Calculated properties

Compound, Space group, Case, Theory, Remark, Result
fluorite-type NiSi2, -, -, DFT-PBE, -, density of states within about 0.2 eV of the Fermi level 0.299 states/eV per atom; mean Fermi velocity 6.910 10⁵ m/s
tr6-CaSi2, -, -, DFT (LDA), -, density of states within about 0.2 eV of the Fermi level 0.176 states/eV per atom
TaBGe2, R3m, on the lattice of VBGe2, revTPSS, -, density of states within about 0.2 eV of the Fermi level 0.478 states/eV per atom; mean Fermi velocity 5.752 10⁵ m/s
CuCdS2, P-4m2, -, RPBE, -, density of states within about 0.2 eV of the Fermi level 0.866 states/eV per atom; mean Fermi velocity 2.674 10⁵ m/s
BaWSb2, I4/mmm, cell parameters taken from BaCrSb2, DFT-PBEsol, doubtful, density of states within about 0.2 eV of the Fermi level 0.437 states/eV per atom
TaSi2C3, P3m1, -1.5% uniaxial strain along [0001], DFT-PBEsol, -, "density of states within about 0.2 eV of the Fermi level 0.379 states/eV per atom; energy relative to the unstrained cell 3.251 meV/atom; uniaxial stress, positive in tension -6.044 GPa"
B2NSb, R3m, -, DFT-PBE, -, density of states within about 0.2 eV of the Fermi level 0.204 states/eV per atom; mean Fermi velocity 4.214 10⁵ m/s
epsilon-Cu3Sn, Pmmn, (001)-plane biaxial strain: -1.5%, RPBE, -, density of states within about 0.2 eV of the Fermi level 0.254 states/eV per atom
cubic ReO3, -, (110)-plane biaxial strain: +1%, TPSS, doubtful, density of states within about 0.2 eV of the Fermi level 0.230 states/eV per atom
Pt2InP, Pmn2_1, -, DFT (LDA), -, density of states within about 0.2 eV of the Fermi level 0.309 states/eV per atom
Ti2Ga, P63/mmc, -, DFT-PBEsol, -, density of states within about 0.2 eV of the Fermi level 1.158 states/eV per atom
NbCo2, Fd-3m, -, DFT-PBE, -, density of states within about 0.2 eV of the Fermi level 1.564 states/eV per atom
AuGa3, Fm-3m, -, DFT-PBEsol, -, density of states within about 0.2 eV of the Fermi level 0.318 states/eV per atom; mean Fermi velocity 11.09 10⁵ m/s; energy relative to the Amm2 structure 26.29 meV/atom
ordered W0.5Mo0.5, Cmme, (001)-plane biaxial strain: +0.8%, DFT (r2SCAN), -, "density of states within about 0.2 eV of the Fermi level 0.487 states/eV per atom; energy relative to the unstrained cell 2.825 meV/atom; mean in-plane stress, positive in tension 3.689 GPa"
TaVS2Se2, P3m1, on the lattice of TaReS2Se2, DFT (LDA), -, density of states within about 0.2 eV of the Fermi level 0.698 states/eV per atom; spin polarisation near the Fermi level -21.04 %; largest spin moment on one atom 0.740 μB
NbWSe3S, -, sheet, GFN1-xTB (tight binding), -, density of states within about 0.2 eV of the Fermi level 0.711 states/eV per atom